r2SCAN+rVV10 run on Sn5Te7 [P-3m1] finished: unit cell dimension a = 4.272 Å, lattice constant c = 24.09 Å
r²SCAN run on AgCd2GaSe4 [#121] finished: unit cell dimension a = 6.084 Å, lattice constant c = 11.60 Å